Calculated properties

SnF4(001), top Sn atom (originally bonded to 6 F) carrying 2 C2H5 (the surface has 2 F fewer), 1.65 nm² cell by r²SCAN+rVV10 (remark: a state may be metastable) -> Sn Bader charge 2.30 e, total Bader charge of the ligands -0.31 e, outward displacement of the Sn atom 0.37 Å, shortest tin–surface bond length 2.05 Å, N_b(Sn–surface), remaining 3